safflorite (CoAs2) (Pnnm): calculated and measured properties

Formation energy
- expt.: -22 kcal/mol, or -0.318 eV/atom (formation enthalpy, marcasite, 298 K)
- calculated, LDA: -0.335 eV/atom
- calculated, PBEsol: -0.364 eV/atom
- calculated, PET-OMat-S (machine-learned potential): -0.287 eV/atom
- calculated, PBE: -0.298 eV/atom
- calculated, r2SCAN: -0.257 eV/atom

Density
- expt.: 7.2 g/cm³ (safflorite, orthorhombic, mineral, specific gravity)
- calculated, PBE: 7.35 g/cm³
- calculated, PBEsol: 7.657 g/cm³
- calculated, r2SCAN: 7.53 g/cm³